DFT results

We ran RPBE//rev-vdW-DF2 on the transfer of an hfac ligand from adsorbed CuO(hfac) to the Cu(111) surface to leave adsorbed CuO (hfac: hexafluoroacetylacetonate) (remark: the top lies below the separated reactants or products) and found that its activation energy from the adsorbed reactant is 1.09 eV. We ran r2SCAN-D4//ωB97X-D3(BJ) on the gas-phase dissociative electron attachment e⁻ + 4-MeC6H4NH2 → C7H8N⁻ (SMILES Cc1ccc([NH])cc1) + H (parent molecule: 4-methylaniline) (remark: not checked against measurements) and found that its thermodynamic threshold energy at 0 K is 2.25 eV. We ran ωB97M-V//r2SCAN+rVV10 on the reaction SiMe3(NMe2) → SiMe3* + NMe2* (SiMe3(NMe2) = (dimethylamino)trimethylsilane) on bare amorphous HfO2 (1.19 nm² cell) (remark: not checked against measurements; one patch of a glass that a learned potential made) and found that its annealed-surface reaction energy, separated reactants to adsorbed products is -2.77 eV. We ran harmonic transition-state theory on rev-vdW-DF2 on the reaction (EtCp)* → cyclo[C(CHCH3)CHCHCHCH]* + H* on Si-terminated IrSi(011) (axes b < a < c) (remark: this method missed its lab check on barriers) and found that its log10 k_f(200 °C) in s⁻¹ is 10.1, its log10 k_f(300 °C) in s⁻¹ is 10.6, its log10 k_f(400 °C) in s⁻¹ is 10.9 and its log10(k_rev/s⁻¹) at 300 °C, per site at unit coverages is 9.0. We ran r2SCAN ΔSCF on a Ti atom (bonded to 1 O at 2.02 Å and 5 N at 2.03 to 2.22 Å; bonded to the added O; in the electrode's outer plane against the amorphous HfO2) at interstitial O (2.0 Å into the amorphous HfO2 from the electrode's outer plane) in a stack of a-HfO2/a-SiO2 MIM structure (TiN(001) electrodes, added O dose of 1.7 × 10¹⁴ atoms/cm²) (remark: atoms' shifts narrowly missed their lab check; one small model of the interface; includes a wider rearrangement of the stack; atoms move off their sites) and found that its Ti 2p3/2 core-level binding energy referenced to E_F and calibrated against one experimental peak is 455.65 eV and its Ti 2p CLS vs. the average BE in the defect-free electrode interior is 0.52 eV. We ran transition-state theory on ωB97M-V//r2SCAN+rVV10 on the reaction OH* + pyrrole → NC4H4* + H2O on a-Al2O3 (7.2 OH/nm²) (1.11 nm² cell, gas at 10 Pa) (remark: r2SCAN+rVV10 missed its lab check on sticking probabilities; one patch of a glass that a learned potential made; other bonds change too; the slab has a lower form) and found that its log10 of the backward rate constant (s⁻¹) at 250 °C is 11.6 and its log10 of the fraction of impinging molecules that react at 250 °C is -10.1. When the Cp2MoH2/purge/N2O/purge sequence for thermal ALD of Mo on Mo(110) (doses: 10 Pa for 2 s then 100 Pa for 10 s, with 5 s purges) is calculated with a mean-field microkinetic model on optB88-vdW//rev-vdW-DF2 (worse than guessing on published processes) (remark: this model missed its lab check; the model has no sink for the precursor's carbon, so any that stays limits growth; saturation is unsure, as dense layers rebuild the surface; self-limited growth, with solid MoO2 favoured), the net per-cycle Mo growth at 200 °C is 1.7 atoms/nm² and the net per-cycle Mo growth at 300 °C is 1.6 atoms/nm². We ran DFT (r2SCAN) on an O atom (bonded to 2 Ga and 1 Zn; 3.22 Å from the defect) at an O vacancy (charge 0; the missing O was bonded to 1 In and 2 Zn; nearest metals Zn at 1.7 Å, Zn at 1.7 Å, In at 2.5 Å, Ga at 3.6 Å and Zn at 3.6 Å) in amorphous InGaZnO4 generated with a cooling rate of 270 K/ps (remark: not checked against measurements; a learned potential made the glass; with the core hole its sign may differ) and found that its initial-state contribution to the O 1s binding energy shift from the average over O atoms in the defect-free film is 0.11 eV and its initial-state oxygen 1s core-electron binding energy minus that of the same atom without the defect is -0.11 eV. When the gas-phase dissociation tBuOH → CH3C(CH2)(CH3)OH + H (parent molecule: tert-butanol) is calculated with B2GP-PLYP-D3(BJ)//ωB97X-D3(BJ) (remark: not checked against measurements), the ΔE_diss(0 K) is 4.26 eV. When Mg/Zr co-substituted wurtzite GaN with cation-site fractions of 8.33% Mg and 8.33% Zr (stress-free, one quasi-random Ga40Mg4Zr4N48 cell, lowest unconstrained path found for polarization reversal in 48 formula units) is calculated with DFT (r2SCAN) (remark: not checked against measurements), the ferroelectric switching barrier is 97.0 meV per formula unit. When Ta(NH)Br4(ads) → TaNBr4(ads) + H(ads) on ε-TaN(10-11) (N termination) is calculated with RPBE//rev-vdW-DF2, the activation energy from the adsorbed reactant is 0.95 eV. When the reaction RhCp(CO)2* → Rh(CO)2* + (Cp)* on Rh(111) precovered with 10.2 O per nm² (1.57 nm² cell) is calculated with harmonic transition-state theory on rev-vdW-DF2 (remark: this method missed its lab check on clean surfaces' barriers; the barrier may be far too high, as the path may not begin at the reactant's lowest pose; DFT didn't follow the whole path; may be too fast, as any rise to the separated fragments isn't counted), the log10 k_f(200 °C) in s⁻¹ is -14.6, the log10 k_f(300 °C) in s⁻¹ is -9.9, the log10 k_f(400 °C) in s⁻¹ is -6.6 and the log10(reaction probability per collision from the gas) at 300 °C, site blocking by the layer ignored is -9.4. When solid Rh(C6H10O)(C5H5) (C6H10O has SMILES C=CCOCC=C) (molecular crystal, space group P21/c, 4 formula units per primitive cell, hypothetical packing copied from the Co analogue) is calculated with rev-vdW-DF2 (remark: this method missed its lab check on differences between like compounds; this functional's sublimation energies depend on the pseudopotentials), the static sublimation energy without vibrational contributions is 102.3 kJ mol⁻¹, the sublimation enthalpy at 298 K from the static energy with a −2RT correction is 97.3 kJ mol⁻¹, the E_coh (relative to isolated molecules at the in-crystal geometry) is 103.3 kJ mol⁻¹ and the negative of the monomer deformation energy in the crystal (−E_def) is -1.1 kJ mol⁻¹. We ran B3LYP-D4/C-PCM with no outer waters on [SnF(OH)(H2O)2] dissolved in water (seesaw, singlet) and found that its internuclear distance between the most positively charged H and the O bonded to it is 0.972 Å, its zero-point vibrational energy (ZPVE) is 158.8 kJ mol⁻¹ and its CN of Sn is 4. We ran r2SCAN ΔSCF on Zn_i in zinc-blende Si0.5Ge0.5 (an ordered alloy, charge +2, atom: Si with 4 Ge at 2.41 to 2.47 Å and 1 Zn at 2.50 Å, 2.5 Å from the defect) (remark: such values missed their lab check; one k-point can split like atoms by about 0.3 eV; the frozen core may make Si's shifts 10 to 20% too large) and found that its initial-state Si 2p binding-energy shift with respect to the pristine crystal is 0.84 eV. When the gas-phase reaction TiCl4 + Si(CH3)(OSiH3)3 → Ti(CH3)Cl3 + SiCl(OSiH3)3 (second reactant: a molecular model of a methyl; surface modeled: a low-k organosilicate) is calculated with CCSD(T)//ωB97X-D3(BJ) (remark: not checked against measurements), the molar reaction enthalpy Δ_rH at T = 298 K is 63.5 kJ mol⁻¹. We ran DD-r2SCAN on a vacancy of O next to interstitial H in β-Ga2O3 in C2/m (on the O site with 3 Ga neighbours at a mean 1.91 Å, net spin 1 μB at charge +2 and 0 μB at charge +1, in a metastable form at charge +2) (remark: one charge is never the lowest (negative U); the pair isn't bound at some charges; such values missed their lab check) and found that its vertical optical emission energy, conduction band to defect, charge +2 before capture is 3.34 eV. We ran r2SCAN+rVV10 on the reaction Ta-O + H2 → Ta-H + H-O of one molecule with one Ta-O bond in amorphous Ta2O5 (at one 2.02 Å bond picked as typical, with the attacked Ta bonded to 6 O, and the leaving O to 2 Ta at an angle of 167° to the bond) (remark: not checked against measurements; a learned potential made the glass; the search is unsure in glasses with a metal) and found that its encounter complex energy relative to the infinitely separated molecule and glass is -0.05 eV. We ran HSE06-D3//r2SCAN+rVV10 on adsorbed HCOOH on alpha-quartz SiO2(0001), 9.7 geminal SiOH/nm² (coverage 0.70 per nm², intact) (remark: the same calculation in r2SCAN+rVV10 missed its lab check) and found that its adsorption energy (negative if bound) is -0.62 eV. We ran DFT (r2SCAN) on the N PKA in trisilicon tetranitride (β-Si3N4 structure, off the threefold axes, bonded to 3 Si, 182-atom cell at 0 K, kicked about 3° off [11-20], 60° from pointing at a bonded neighbour, on a line that passes 1.4 Å from the N atom 2.5 Å ahead, one trajectory after a recoil of 24.8 eV) (remark: not checked against measurements) and found that its trajectory's peak potential energy above that of the defect-free crystal is 20.02 eV. We ran r2SCAN+rVV10 on the reaction Mg* + PEt3(g) → Mg(PEt3)* at a top Mg atom (originally bonded to 5 Cl) on (10-14) surface of MgCl2 (1.56 nm² cell) (remark: not checked against measurements) and found that its reaction energy of the ligand's uptake is -1.29 eV. We ran DFT (PBEsol) on the [3-31] step on the (110) surface of tungsten silicide (C11b structure, unreconstructed, one layer high, from the vicinal (4 3 -3) surface with terraces 7.9 Å wide, for the W atom with 6 neighbours within 3.13 Å) and found that its outward displacement from the bulk position normal to the vicinal surface is -0.14 Å, its average bond length change relative to bulk is -3.6 % and its mean energy of the filled d states (E_F set to zero) is -2.28 eV. When wurtzite GaN with La on 33.3% of the cation sites ((0001) film at 0% biaxial strain, one quasi-random Ga32La16N48 cell) is calculated with r2SCAN+rVV10 (remark: this method missed its lab check), the optical dielectric constant normal to the c-axis is 6.88 and the ε∞ (E ∥ c) is 6.86. We ran r2SCAN-D4//ωB97X-D3(BJ) on gaseous Fe(NO)2 (name: dinitrosyliron) (remark: not checked against measurements) and found that its adiabatic ionization potential is 7.47 eV and its EA (vertical) is 1.66 eV. We ran r2SCAN+rVV10 on the reaction Si-O + HF → Si-F + H-O of one molecule with one Si-O bond in amorphous phase of Si2N2O (at one 1.63 Å bond picked for a low transition state, with the attacked Si bonded to 3 O and 1 N, and the leaving O to 2 Si at an angle of 120° to the bond, before the molecule comes) (remark: a learned potential made the glass) and found that its Bader charge on the attacked Si atom is 3.19 e and its Bader effective charge of the departing O atom is -1.62 e. When a free-standing (001) film of 6 cation layers cut from polar orthorhombic (Pca21) ZrO2 (polar axis c, 1×2 cell, with 1 × (F⁻ added on the positive face and O replaced by F on the negative face) per 53 Å² cell) is calculated with r2SCAN+rVV10 (remark: not checked against measurements; the k-mesh can miss a band edge), the E_ea relative to the bulk conduction-band edge (positively polarised face) is 3.85 eV and the electron affinity of the P− face measured from the bulk E_C is 3.39 eV. We ran HSE06-D3//r2SCAN+rVV10 on pyridine adsorbed on a free monolayer of h-BN (coverage 0.74 per nm², intact) (remark: not checked against measurements) and found that its adsorption energy (negative if bound) is -0.47 eV. We ran RPBE on rescaled r2SCAN geometries on a freestanding nanowire (growth direction [100], diameter 0.49 nm) of tantalum monophosphide in I4_1md (4 atoms per repeat, as Ta2P2) (remark: not checked against measurements) and found that its energy ΔE above the bulk crystalline phase (T = 0 K) is 1.619 eV atom⁻¹ and its excess energy per unit nominal surface area at 0 K is 1.99 J m⁻². We ran r2SCAN-D4//ωB97X-D3(BJ) on the gas-phase dissociative ionization e⁻ + InH2(tBu) → InH2 + tBu⁺ + 2 e⁻ (remark: not checked against measurements) and found that its thermodynamic threshold energy at 0 K is 8.66 eV. When interstitial O in amorphous In-Ga-Zn-O with an In:Ga:Zn atomic ratio of 4:1:1 (at a site where it rests at charge 0 as a peroxide ion, with O bonded to In at 2.15 Å, In at 2.37 Å, and O bonded to In at 2.15 Å, In at 2.28 Å, In at 2.38 Å, Fermi level at the conduction band minimum, against ½O2) is calculated with DFT (r2SCAN) (remark: a learned potential made the glass; not checked against measurements, and a related check on crystals missed; a single hole may be bound too weakly; one site in one model), the E_form, charge state -1 is 0.54 eV. We ran RPBE on rescaled r2SCAN geometries on a freestanding nanowire (growth direction [100], diameter 0.83 nm) of IrAl in Pm-3m (12 atoms per repeat, as Al6Ir6, 300 K, current along the wire) (remark: not checked against measurements) and found that its ballistic Landauer conductance is 6.93 G₀, its conductance per unit cross-section in the ballistic limit is 0.974 ×10¹⁵ S/m², its ballistic conductance per area normalized to the bulk value is 2.82 and its electrical conductivity normalized to the bulk value for the same constant relaxation time is 2.38. We ran LAK on r2SCAN+rVV10 geometries on 2H-MoS2 (space group P63/mmc) with Nb replacing 4.17% of the Mo atoms (7.7×10²⁰ cm⁻³) (bulk layered crystal, periodic array of neutral dopants, at the undoped r2SCAN+rVV10 lattice, no spin-orbit coupling) (remark: not checked against measurements) and found that its Fermi velocity relative to that of the undoped band, corrected for supercell zone folding is 0.97, its Bloch spectral weight of the unfolded band at the Fermi level E_F is 88 %, its Nb contribution to the band at the Fermi level is 5.3 % and its projected weight of the undoped band on the atom to be replaced, at the Fermi surface is 2.9 %.